| formula | case | theory | remark | initial-state contribution to the Zn 1s binding energy shift from the average over Zn atoms in the defect-free film [eV] | Zn 1s binding energy shift in the initial-state approximation, relative to the same atom without the defect [eV] |
|---|---|---|---|---|---|
| amorphous In-Ga-Zn oxide (In:Ga:Zn = 5:1:6) | Zn atom (bonded to 5 O; 3.16 Å from the defect) at an O vacancy holding one H (charge -1; as H on metal; the missing O was bonded to 2 In and 1 Ga; nearest metals Ga at 1.6 Å, In at 1.7 Å, In at 2.4 Å, Zn at 3.3 Å and Zn at 3.7 Å) | r2SCAN | not checked against measurements; a learned potential made the glass; it may ionize in a larger cell; metals trap two of the electrons, and in HSE06 such forms are almost never as stable as charge +1; without the cell's charged background, about 0.2 eV higher per unit of positive charge; with the core hole its sign may differ | 0.23 | 0.07 |
| a-In-Zn-O (cation ratio In:Zn = 2:1) | Zn atom (bonded to 5 O; to 4 O without the defect; 2.28 Å from the defect) at interstitial H (charge +1; as a hydroxyl; nearest metals Zn at 2.3 Å, Zn at 2.4 Å, In at 2.7 Å, Zn at 2.9 Å and In at 2.9 Å) | r2SCAN | not checked against measurements; a learned potential made the glass; without the cell's charged background, about 0.2 eV higher per unit of positive charge; with the core hole its sign may differ | 0.21 | 0.04 |
| amorphous In-Zn oxide (In:Zn = 1:3) | Zn atom (bonded to 4 O; 3.78 Å from the defect) at an O vacancy with one H 3.4 Å away (charge -1; as H on metal; the missing O was bonded to 4 Zn; the metals nearest to the vacant site are In at 1.8 Å, Zn at 1.9 Å, Zn at 1.9 Å, Zn at 2.7 Å and Zn at 3.1 Å) | r2SCAN | not checked against measurements; a learned potential made the glass; it may ionize in a larger cell; metals trap two of the electrons, and in HSE06 such forms are almost never as stable as charge +1; without the cell's charged background, about 0.2 eV higher per unit of positive charge; with the core hole its sign may differ | 0.04 | 0.02 |
| a-Ga-Zn-O (cation ratio Ga:Zn = 1:2) | Zn atom (bonded to 3 O; 2.56 Å from the defect) at interstitial H (charge -1; as a hydroxyl; nearest metals Ga at 2.4 Å, Zn at 2.4 Å, Zn at 2.5 Å, Zn at 2.6 Å and Zn at 2.7 Å) | r2SCAN | not checked against measurements; a learned potential made the glass; metals trap two of the electrons, and in HSE06 such forms are almost never as stable as charge +1; without the cell's charged background, about 0.2 eV higher per unit of positive charge; with the core hole its sign may differ | 0.20 | -0.28 |